First-principles data

low quartz (SiO₂), germanium replacing silicon paired with an oxygen self-interstitial (Ge(Si)–Oᵢ), charge -1, C1 symmetry, atom: the defect's O, with 1 Si, 1 Ge and 1 O as neighbours by HSE06 at r²SCAN's lattice → single-atom (Einstein) wavenumber (stiffest axis, with all other atoms held) 615 cm-1
4H-SiC (P6₃mc, no. 186), titanium replacing silicon paired with an oxygen interstitial (Ti(Si)–Oᵢ), 4H polytype, charge -2, Cs symmetry, atom: the defect's O, with 3 Si and 1 Ti as neighbours by HSE06 at r²SCAN's lattice → single-atom (Einstein) wavenumber (stiffest axis, with all other atoms held) 680 cm-1
β-Si₃N₄, carbon replacing silicon paired with titanium replacing silicon (C(Si)–Ti(Si)), charge +1, C1 symmetry, atom: the defect's C, with 3 N as neighbours by r²SCAN → single-atom (Einstein) wavenumber (stiffest axis, with all other atoms held) 1114 cm-1, single-atom (Einstein) wavenumber (middle axis, with all other atoms held) 1080 cm-1, single-atom (Einstein) wavenumber (softest axis, with all other atoms held) 622 cm-1
diamond cubic Si (Fd-3m), B on Si's site next to In on Si's site, charge 0, C3v symmetry, atom: the defect's B, with 3 Si and 1 In as neighbours by r²SCAN (remark: the structure may be metastable in r2SCAN; the ground state's spin is unsure; a nearby empty level may soften the modes too much) → single-atom (Einstein) wavenumber (stiffest axis, with all other atoms held) 615 cm-1, single-atom (Einstein) wavenumber (middle axis, with all other atoms held) 594 cm-1, single-atom (Einstein) wavenumber (softest axis, with all other atoms held) 364 cm-1